Computed values

compound	space group	theory	remark	result
Rb<sub>2</sub>S(111) [Fm-3m] with a SrSn(001) [Cmcm] overlayer, coincidence cell 2	-	r2SCAN+rVV10	this method failed a lab check: work of separation	work of separation 0.489 J/m²
β-(Al0.375Ga0.625)2O3–β-(Al0.625Ga0.375)2O3 heterointerface, (010) orientation, at the in-plane lattice constant of β-(Al0.375Ga0.625)2O3	-	a dielectric-dependent hybrid with spin–orbit coupling	-	electron barrier from the first layer into the second 0.543 eV; calculated first layer's gap 5.97 eV; calculated second layer's gap 6.59 eV
Zr<sub>2</sub>GeTe	R3m, #160	r2SCAN meta-GGA	-	density 7.01 g/cm³; energy above competing phases 24 meV/atom; cohesive energy 5.35 eV/atom; states at Fermi level 0.10 per eV per atom
Ti(10-10)/1L PbI<sub>2</sub> junction	-	r2SCAN+rVV10 with HSE06 band edges	the sheet didn't stay whole; this method failed a lab check: a barrier's change between two contacts, against spectra	hole barrier 1.89 eV
P63/mmc SrAgP(10-10) on Fd-3m Si(100)	-	r2SCAN+rVV10 with HSE06 band edges	-	valence offset (film less substrate) 0.340 eV; conduction offset (film less substrate) 0.167 eV
amorphous Zr0.7Si0.3O2 on GaN	-	r2SCAN meta-GGA	a learned potential made the glass	insulator density 4.33 g/cm³; insulator's optical permittivity 3.73
Au(111) [Fm-3m] on top of Li<sub>3</sub>As(0001) [P6<sub>3</sub>/mmc]	-	r2SCAN+rVV10 with HSE06 band edges	this method failed a lab check: a barrier's change between two metals on one substrate	electron barrier 0.432 eV; hole barrier 0.650 eV
P-3m1 Li2CeN2(0001) on Pn-3m Cu2O(111)	-	r2SCAN+rVV10 with HSE06 band edges	-	valence offset (film less substrate) 0.152 eV; conduction offset (film less substrate) 0.878 eV
CuCdGaS3	Cm	r2SCAN meta-GGA	-	density 4.58 g/cm³; energy above competing phases 28 meV/atom; cohesive energy 3.49 eV/atom
In0.625Ga0.375As0.9375Sb0.0625/In0.375Al0.5Ga0.125As on InP(110)	-	HSE06 with spin–orbit coupling	-	electron barrier from the first layer into the second 0.498 eV; hole barrier from the first layer into the second 0.369 eV; calculated first layer's gap 0.463 eV; calculated second layer's gap 1.33 eV
Im-3m Nb(110) on Pnma Ir2Si(001)	-	r2SCAN+rVV10	-	work of separation 5.07 J/m²; shortest distance across 2.54 Å; contact potential -0.498 eV
K(100) [Im-3m] on top of GeF<sub>2</sub>(100) [P2<sub>1</sub>2<sub>1</sub>2<sub>1</sub>]	-	r2SCAN+rVV10 with HSE06 band edges	this method failed a lab check: a barrier's change between two metals on one substrate	electron barrier 1.08 eV; hole barrier 4.06 eV